Simulation summary

| Crystal | Symmetry | System | Functional | Remark | Result |
|---|---|---|---|---|---|
| RhPt2Ga2 | #164 | (11-20) surface, 8.2 Å thick film | r2SCAN+SOC | - | work function 4.89 eV |
| Ni10Al2SeS3 | #38 | - | r2SCAN+rVV10 | - | mean distance from S to its 4 nearest neighbours 2.176 Å |
| NbPt8 | I4/mmm | neutral O interstitial, 27-atom cell, Pt-rich | r²SCAN | - | formation energy 1.91 eV |
| Mg2Ga | #194 | (0001) surface, 14.4 Å thick film | vdW-DF2 | - | density of states within about 0.2 eV of the Fermi level 0.434 states/eV per atom |
| CaCu2O3 | #59 | K substitutional on Ca, 1 out of 8 | LDA | - | density of states within about 0.4 eV of the Fermi level 0.271 states/eV per atom |
| InGaSe3 | Cc | (010) surface, 17.9 Å film | SOGGA | - | ionization energy 5.73 eV |
| Ti5MnPt6 | #71 | (001) surface, 5.9 Å thick film | SevenNet-0 (machine-learned potential) | - | surface energy 1.45 J/m2 |
| SrMnTeO6 | #149 | neutral Mn self-interstitial, 27-atom simulation cell, with respect to the elemental phases | r²SCAN | - | formation energy 0.02 eV |
| La2Au4AgGe3 | #115 | neutral antisite Ag on the Au sublattice (site 3 of 3), cell size N_atoms = 30 | r²SCAN | - | mean outward shift of the defect site's first shell of neighbours -0.003 Å; largest shift of a host atom 0.039 Å |
| HfTa2Nb5N8 | #1 | neutral antisite Nb on the Ta sublattice (site 1 of 2), cell size N_atoms = 32 | r²SCAN | - | density of states within about 0.4 eV of the Fermi level 0.247 states/eV per atom |
| Ca2H3Br | P-3m1 | neutral Br vacancy, 54-atom cell | PBEsol | - | net spin moment of the cell 1 μB; largest spin moment on one atom 0.018 μB |
| Hf3IrAu2Al3 | #189 | - | PET-OMAD-S (machine-learned potential) | - | volume 17.5 Å³/atom |
| Ag2SiS3 | Cmc21 | (100) surface, 11.4 Å film | r²SCAN | - | electron affinity 3.80 eV |
| La6In2Sb | - | film with its surfaces parallel to the (10-10) planes, approximately 8 Å thick, indexed in the unit cell of the ordered structure | AM05 | - | work function 2.37 eV |
| Nb6WC2N5 | #1 | neutral Nb vacancy (site 1 of 6), 28-atom simulation cell, with respect to the elemental phases | PBEsol | - | formation energy 4.16 eV |
| ScTiCo2 | P4/mmm | (110) surface, 8.4 Å film | rMS-RPBEl | doubtful | density of states within about 0.2 eV of the Fermi level 0.702 states/eV per atom; spin polarisation near the Fermi level -17.84 %; largest spin moment on one atom 1.116 μB |
| Hf5AgSn3 | P63/mcm | neutral Hf-on-Sn antisite, 36-atom cell | r2SCAN-L | - | density of states within about 0.4 eV of the Fermi level 0.707 states/eV per atom |
| CaBSi | #187 | (11-20) surface, 10.6 Å thick film | r2SCAN+rVV10 | doubtful: it includes the strain energy of another functional's geometry | surface energy 1.67 J/m2 |
| Al5GaN2As4 | #8 | - | PET-OMAD-S (machine-learned potential) | - | formation energy -0.38 eV/atom |
| zircon-type BVO | - | Co substitutional on Bi, 25% Co substitution | HSE06 | doubtful: the result may have an error that comes from the set-up or the analysis | mean distance from the doped site to its 8 nearest neighbours 2.447 Å |
| Ba2AgSbO6 | #87 | (100) surface, 8.4 Å thick film | r²SCAN | - | electron affinity 5.45 eV |
| Li2SOH2 | #31 | - | r²SCAN | - | mean electron effective mass 0.73 m_e |
| Sc2ZrNiCu2Al3 | #38 | neutral antisite Sc on the Cu sublattice, cell size N_atoms = 36 | r²SCAN | - | mean outward shift of the defect site's first shell of neighbours 0.119 Å; largest shift of a host atom 0.207 Å |
| Cu4ZrS4 | #121 | (001) surface, 10.7 Å thick film | HSE06 | - | calculated smallest direct gap 2.534 eV |